Calculated properties

(110) intermetallic TaNi4Al5 surface (space group P4/mmm), 8.0 Å thick film; PET-OMat-S (machine-learned potential); surface energy 1.68 J/m2